a-InGaZnO₄ (cooling rate 270 K/ps), Ga atom (bonded to 4 O at 1.80 to 1.89 Å) (the lower in coupling of 2 such), quenched structure 2, no defects
functional: r2SCAN with semicore states
remark: such values missed their lab check; a learned potential made the glass
⁷¹Ga quadrupolar coupling constant C_Q: 17.4 MHz